Task: estimate the r2SCAN+SOC result for negative charge carriers (e⁻) in trigonal lutetium copper sulfide LuCuS2 (P3m1, #156).
Answer: largest ratio of power factor to scattering time at 300 K with a thermopower of at least 100 μV/K in magnitude 27 ×10¹⁰ W/(m K² s)

Q: What does r2SCAN+SOC give for p-type transport in anatase HfO2?
A: The (PF/τ)_max (300 K) is 37 ×10¹⁰ W/(m K² s), the (PF/τ)_max (600 K) is 67 ×10¹⁰ W/(m K² s) and the (PF/τ)_max (900 K) is 73 ×10¹⁰ W/(m K² s).

Task: estimate the HSE06+SOC result for p-type transport in orthorhombic calcium chromium oxide CaCrO4 (Cmcm, #63).
Answer: (PF/τ)_max (300 K) 16 ×10¹⁰ W/(m K² s), (PF/τ)_max (600 K) 30 ×10¹⁰ W/(m K² s) and (PF/τ)_max (900 K) 37 ×10¹⁰ W/(m K² s)

Q: What does r2SCAN+SOC give for negative charge carriers (e⁻) in orthorhombic terbium palladium arsenide TbPdAs (Pnma, #62) (remark: The undoped crystal's own electrons and holes change the coefficient by 10 μV/K or more up to 10¹⁹ per cm³ at 300 K, up to 10²⁰ at 600 K and up to 10²⁰ at 900 K, and the second set's often at heavier doping and lower temperature too. Those values hang on the overlap, and on giving electrons and holes the same relaxation time. r2SCAN can close a real gap. In the DFT code and without spin-orbit coupling, HSE06 gives these bands no gap)?
A: The (PF/τ)_max (300 K) is 15 ×10¹⁰ W/(m K² s), the (PF/τ)_max (600 K) is 41 ×10¹⁰ W/(m K² s) and the (PF/τ)_max (900 K) is 60 ×10¹⁰ W/(m K² s).

Task: estimate the r2SCAN+SOC result for negative charge carriers (e⁻) in tetragonal barium strontium titanium oxide BaSrTi2O6 (I4mm, #107).
Answer: (PF/τ)_max (300 K) 9.5 ×10¹⁰ W/(m K² s), (PF/τ)_max (600 K) 25 ×10¹⁰ W/(m K² s) and (PF/τ)_max (900 K) 53 ×10¹⁰ W/(m K² s)

Task: estimate the HSE06+SOC result for p-type transport in rhombohedral GaAlAsP (R3m, #160).
Answer: largest ratio of power factor to scattering time at 300 K with a thermopower of at least 100 μV/K in magnitude 9.2 ×10¹⁰ W/(m K² s) and largest ratio of power factor to scattering time at 600 K with a thermopower of at least 100 μV/K in magnitude 37 ×10¹⁰ W/(m K² s)

Task: estimate the r2SCAN+SOC result for p-type transport in tetragonal silver indium aluminum selenide Ag3InAl2Se6 (I-4, #82) (remark: The undoped crystal's own electrons and holes change the coefficient by 10 μV/K or more up to 10¹⁸ per cm³ at 900 K, and the second set's often at heavier doping and lower temperature too. Those values hang on the gap, and on giving electrons and holes the same relaxation time. r2SCAN usually makes a gap too narrow. HSE06 gives these bands a gap of 1.75 eV).
Answer: (PF/τ)_max (300 K) 8.8 ×10¹⁰ W/(m K² s), (PF/τ)_max (600 K) 18 ×10¹⁰ W/(m K² s) and (PF/τ)_max (900 K) 22 ×10¹⁰ W/(m K² s)

Q: What does HSE06+SOC give for p-type transport in orthorhombic lanthanum scandium sulfide LaScS3 (Pnma, #62)?
A: The largest ratio of power factor to scattering time at 300 K with a thermopower of at least 100 μV/K in magnitude is 3.6 ×10¹⁰ W/(m K² s) and the largest ratio of power factor to scattering time at 600 K with a thermopower of at least 100 μV/K in magnitude is 17 ×10¹⁰ W/(m K² s).